Simulation summary

At the HSEsol level, hafnium tungsten titanium oxide (HfWTi$_2$O$_8$) (Cmmm, #65) (under uniaxial strain of -3% in the [100] direction, other dimensions fixed) shows a net moment of 0.17 μB per atom. According to hybrid DFT (HSE06), Mn2PBr (Cm) has a net moment of 0.00 μB per atom. At the DFT-PBE level, ReMnPt4Ga2 (R-3m) (at 1.5 GPa) (remark: doubtful: the cell may not be fully relaxed) shows a net moment of 0.71 μB per atom. At the PBE+U level, rhenium manganese oxide (ReMn$_2$O$_6$) (P4$_2$/mnm, #136) shows a net moment of 1.00 μB per atom. At the DFT (r2SCAN) level, lithium chromium nickel oxide (Li$_4$Cr$_3$NiO$_8$) (C2/m, #12) shows a net moment of 0.62 μB per atom. At the DFT (r2SCAN) level, sodium iron niobium oxide (Na$_2$Fe$_2$Nb$_4$O$_{13}$) (C2/m, #12) shows a net moment of 0.00 μB per atom. According to DFT (r2SCAN), CaMnBi$_2$ intermetallic (P4/nmm, #129) ([110], [001] shear strain component = +1.5%) (remark: not the ground state) has a net moment of 1.09 μB per atom. According to DFT-PBE, zirconium manganese silicide (ZrMnSi) (Pnma, #62) (AFM stacking of FM (010) layers) has a net moment of 0.00 μB per atom.